{"compound": "trigonal Mn2GeO6", "space_group": "P-31m, #162", "method": "DFT-r2SCAN", "bulk modulus B [GPa]": 257}
{"compound": "triclinic HgSc2Se4", "space_group": "P-1, #2", "method": "r2SCAN+rVV10", "bulk modulus B [GPa]": 38}
{"compound": "tetragonal EuNiAl4Si2", "space_group": "P4/mmm, #123", "method": "DFT-r2SCAN", "bulk modulus B [GPa]": 96}
{"compound": "tetragonal CaAu2Ge2", "space_group": "I4/mmm, #139", "method": "DFT-r2SCAN", "bulk modulus B [GPa]": 85}
{"compound": "triclinic CaU4O13", "space_group": "P-1, #2", "method": "DFT-r2SCAN", "bulk modulus B [GPa]": 64}
{"compound": "KUO3", "space_group": "Pm-3m", "method": "DFT-r2SCAN", "bulk modulus B [GPa]": 145}
{"compound": "KNb3O8", "space_group": "Cmcm", "method": "r2SCAN+rVV10", "bulk modulus B [GPa]": 73}
{"compound": "tetragonal MoReB", "space_group": "P4/mbm, #127", "method": "DFT-r2SCAN", "bulk modulus B [GPa]": 348}
{"compound": "orthorhombic CuTiSnS4", "space_group": "Imma, #74", "method": "DFT-PBE", "bulk modulus B [GPa]": 72}
{"compound": "orthorhombic CeFeRuB6", "space_group": "Imm2, #44", "method": "DFT-r2SCAN", "bulk modulus B [GPa]": 253}
{"compound": "tetragonal DyAu8In", "space_group": "P4/m, #83", "method": "DFT-PBE", "bulk modulus B [GPa]": 111}
{"compound": "tetragonal ReAlGe", "space_group": "P4/nmm, #129", "method": "DFT-r2SCAN", "bulk modulus B [GPa]": 204}
{"compound": "monoclinic WGeP", "space_group": "C2/m, #12", "method": "DFT-r2SCAN", "bulk modulus B [GPa]": 182}
{"compound": "Tl4Hg3O4", "space_group": "P2/m", "method": "r2SCAN+rVV10", "bulk modulus B [GPa]": 28}
{"compound": "tetragonal LaCoNiSi2", "space_group": "I-4m2, #119", "method": "DFT-r2SCAN", "bulk modulus B [GPa]": 121}
{"compound": "orthorhombic Cr3MnB2", "space_group": "Fmm2, #42", "method": "DFT-r2SCAN", "bulk modulus B [GPa]": 228}
{"compound": "BaIrPtGe2", "space_group": "P4/nmm", "method": "DFT-r2SCAN", "bulk modulus B [GPa]": 67}
{"compound": "orthorhombic CsBaInThTe5", "space_group": "Cmc21, #36", "method": "r2SCAN+rVV10", "bulk modulus B [GPa]": 20}
{"compound": "NaAlF4", "space_group": "Cmcm", "method": "r2SCAN+rVV10", "bulk modulus B [GPa]": 77}
{"compound": "orthorhombic BaMgF4", "space_group": "Cmc21, #36", "expt.": "bulk modulus 60.65 GPa (orthorhombic, 293 K, adiabatic, Hill average of single-crystal constants, ultrasonic pulse)", "method": "r2SCAN+rVV10", "bulk modulus B [GPa]": 61}
{"compound": "monoclinic SrB4O7", "space_group": "C2, #5", "method": "DFT-r2SCAN", "bulk modulus B [GPa]": 171}
{"compound": "orthorhombic V3BC", "space_group": "Cmcm, #63", "method": "DFT-r2SCAN", "bulk modulus B [GPa]": 259}
{"compound": "hexagonal SrRu6AlAs3", "space_group": "P-6m2, #187", "method": "DFT-PBE", "bulk modulus B [GPa]": 174}
{"compound": "rhombohedral CaGd2B6C3", "space_group": "R-3m, #166", "method": "DFT-r2SCAN", "bulk modulus B [GPa]": 142}